Calculated properties

| compound | case | functional | ionization potential [eV] |
|---|---|---|---|
| indium monosulfide | two-dimensional (2D) nanosheet | GGA-PBEsol | 6.42 |